With HSE06 on r²SCAN+rVV10 geometries, we obtain for a free-standing (11-20) film of 8 cation layers cut from hexagonal (P-3m1) La2O3 (indexed on a 3.9 × 3.9 × 6.1 Å cell, with 2 H2O taken up on each face per 41 Å² cell) (remark: not checked against measurements) a ΔE with bulk hexagonal (P-3m1) and free H2O at 0 K as references of -28.5 meV per cation.